formula, space group, system, theory, remark, result
Al3GaP3As, Amm2, -, DFT (PBEsol), -, density 3.151 g/cm³; mean distance to the nearest neighbour 2.375 Å; lattice constant a 3.902 Å; lattice constant b 7.802 Å; lattice constant c 11.03 Å; mean distance from Ga to its 4 nearest neighbours 2.391 Å
Ga3AlO6, R3, "point defect In_Al, 1 in 4", DFT (PBEsol), -, lattice constant a 4.998 Å; lattice constant c 13.46 Å; mean distance from the doped site to its 6 nearest neighbours 2.127 Å; change in volume per atom 2.933 %
Cd3S2Se, P3m1, "Ga substituting for Cd (next to 3 S and 1 Se), 16.7% Ga", MS2, -, theoretical gap between filled and empty levels 0.000 eV
FeB-type TiSi, Pnma, "(010) surface, 7.2 Å film", DFT (PBEsol), -, surface energy 2.19 J/m²
Ba4Zr2HfPbO12, I4/mmm, -, DFT (PBEsol), -, formation energy -3.05 eV per atom
GeSiN2O, -, "(100) slab, about 10 Å thick (on the ordered crystal's own axes), with P for the outermost N", PBE0@PBE, -, ionization potential 6.72 eV
BAs, P-6m2, "sheet, 4 layers", DFT (r2SCAN), doubtful, electron affinity 4.50 eV
PbSb2Te4, R-3m, "2D form, 1 layer", r²SCAN+rVV10, -, ionization potential 5.24 eV
VCrCl6, -, 2D form, DFT (PBEsol), -, theoretical band gap 0.00 eV
Pb3SiGe4, P-43m, -, DFT (PBE), -, density of states within about 0.4 eV of the Fermi level 0.193 states/eV per atom
In3AlGa2S3Se3, Cm, -, PET-MAD-S 1.6+D3(BJ) (machine-learned potential), -, formation energy -0.73 eV per atom
Mg5Pb, P-62m, -, optB88-vdW, -, density of states within about 0.4 eV of the Fermi level 0.414 states/eV per atom